Computed values

Compound  Symmetry  Case  Functional  Result
Ca<sub>2</sub>Ga<sub>2</sub>O<sub>5</sub>  Ima2  carbon substituting for oxygen (4-fold site), 1 out of 20  r2SCAN+rVV10  net spin moment of the cell 2 μB; largest spin moment on one atom 1.099 μB
Sr<sub>2</sub>TiPd<sub>3</sub>As<sub>4</sub>  P-4m2  barium substituting for strontium, 10% Ba doping  WC  density of states within about 0.4 eV of the Fermi level 0.471 states/eV per atom